Calculated properties

According to r²SCAN, a (102) slab of tetragonal Ta5W3 (P4/mmm) has a surface energy per unit area of 3.20 J/m^2. According to r²SCAN+rVV10, a (011) slab of orthorhombic La2Rh3Sn5 (Ibam) has a surface energy per unit area of 1.30 J/m^2. According to r²SCAN, a (113) slab of orthorhombic Ba2YInSe5 (Cmc21) (remark: may be polar) has a surface energy per unit area of 0.53 J/m^2. According to r²SCAN, a (211) slab of pyrite-type PdSb2 has a surface energy per unit area of 0.83 J/m^2. At the r²SCAN level, the (10-11) surface of Na2TlGdCl6 (R-3) shows a surface energy per unit area of 0.14 J/m^2. At the r²SCAN+rVV10 level, a (100) slab of tetragonal ordered In0.5Al0.5Bi (P-4m2) shows a surface energy per unit area of 0.50 J/m^2. According to r²SCAN, a (12-32) slab of rhombohedral ScAsO3 (R3m) has a surface energy per unit area of 0.87 J/m^2. At the RPBE level, a (101) slab of orthorhombic InSn2Bi (Pmmn) shows a surface energy per unit area of 0.23 J/m^2. According to r²SCAN, the (111) surface of spinel Y2CdSe4 (Fd-3m) has a surface energy per unit area of 0.64 J/m^2. According to r²SCAN, a (110) slab of orthorhombic Ag2ZnAl (Pmm2) has a surface energy per unit area of 0.65 J/m^2. At the r²SCAN level, a (101) slab of tetragonal SrSmAlO4 (I4mm) shows a surface energy per unit area of 1.55 J/m^2. According to r²SCAN+rVV10, the (100) surface of TlSbP2S6 (P21) has a surface energy per unit area of 0.26 J/m^2. At the r²SCAN level, a (110) slab of CsCl-type FeCo shows a surface energy per unit area of 2.67 J/m^2. At the r²SCAN level, a (0001) slab of hcp Tc (P63/mmc) shows a surface energy per unit area of 2.34 J/m^2. At the r²SCAN+rVV10 level, a (001) slab of monoclinic Y4CI5 (C2/m) shows a surface energy per unit area of 0.28 J/m^2. According to r²SCAN+rVV10, a (01-12) slab of delafossite LaCuO2 has a surface energy per unit area of 0.73 J/m^2.